Simulation summary

PBE+D3(BJ) gives GaAlO3 in R32 a ΔHf of -2.48 eV/atom.
PBE+D3(BJ) gives an ultrathin sheet of WMoS₂Se₂ in Pm, #6 (1L) a ΔHf of -0.69 eV/atom.
PET-OMAD-S (machine-learned potential) predicts that ordered Sn₀.₅Ge₀.₅Se in P2₁/m, #11 (remark: doubtful: it includes the strain energy of another functional's geometry) has a ΔHf of -0.32 eV/atom.
PET-OMat-S+D3(BJ) (machine-learned potential) predicts that Cs₄HfZrIBr₁₁ in Cm, #8 has a ΔHf of -1.94 eV/atom.